Simulation summary

PBEsol run on α-cristobalite SiO2(101) surface with 4.9 single silanol groups per nm², band of the antisymmetric C-H stretch of CH3 bonded to N (the highest in wavenumber of 3 such; 3 modes per cell) at the reacting site after the step Hf-O-H* + SiH(NMe2)3 → Hf-O-SiH(NMe2)2* + HNMe2 (earlier: HfCl4 binds at O-H and loses Cl as HCl, then H2O replaces the grafted group's Cl with OH, releasing HCl (three times)), A_cell = 1.6 nm² (remark: the product may have lower forms) finished: average bond length for the stretching mode = 1.102 Å